According to r2SCAN with HSE06 band edges, CuGa2 on GaN(0001) (remark: this method failed its lab check) has a ΦBn of 1.33 eV and a ΦBp of 1.82 eV.
At the r2SCAN level, ZnSe(110) with a Sm overlayer shows an interfacial energy σ of -3.39 J/m².